Computed values

| Compound | System | Theory | ²⁷Al quadrupolar coupling constant [MHz] | Local spin population from Voronoi analysis [electrons] |
|---|---|---|---|---|
| 2H-aluminum nitride | Be incorporated on the Al sublattice (Be_Al), charge 0, spin 1/2, about C3v symmetry, nucleus: Al with 4 N at 1.88 to 1.91 Å, 3.75 Å from the atom with the most spin, mean of 6 alike | r2SCAN on HSE06 geometries | 2.58 | 0.000 |